Calculated properties

Ge3 Lu5 [P63/mcm, #193] was studied in r²SCAN, where its rms Fermi velocity equals 2.82 10⁵ m/s.
Within r²SCAN, Ge3 Ra5 [I4/mcm, #140] is found to have an rms Fermi velocity of 3.92 10⁵ m/s.
Ga7 Rb1 [R-3m, #166] was studied in r²SCAN, where its rms Fermi velocity equals 5.05 10⁵ m/s and its plasma frequency anisotropy ω_p,mid/ω_p,min equals 3.6.
Y5In2As [Ama2] was studied in r²SCAN, where its rms Fermi velocity equals 1.38 10⁵ m/s.
Within r²SCAN, YPaAl2C3 [P2/m] is found to have an rms Fermi velocity of 3.81 10⁵ m/s.
Be8 Ni4 Sc1 [I4/mmm, #139] was studied in r²SCAN, where its rms Fermi velocity equals 4.44 10⁵ m/s and its ω_p,max/ω_p,min equals 1.35.
Within r²SCAN, Ac3 Cu2 Ge4 [C2/m, #12] is found to have an rms Fermi velocity of 3.87 10⁵ m/s.
Within r²SCAN, HfB12 [Fm-3m] is found to have an rms Fermi velocity of 12.21 10⁵ m/s.